{"formula": "Cl-substituted 4H-SiC(0001):OH (initially one OH per top-layer Si, 6.1 OH nm⁻² replaced)", "case": "removal of one surface atom as CCl4(g), A = 0.98 nm² per surface cell", "xc": "rev-vdW-DF2//r²SCAN+rVV10", "remark": "not checked against measurements; an upper bound; on the hexagonally stacked one of this polytype's two terraces; the starting surface has a lower form", "removal energy (at the easiest site found, with any ligands taken from the surface) [eV]": 13.06}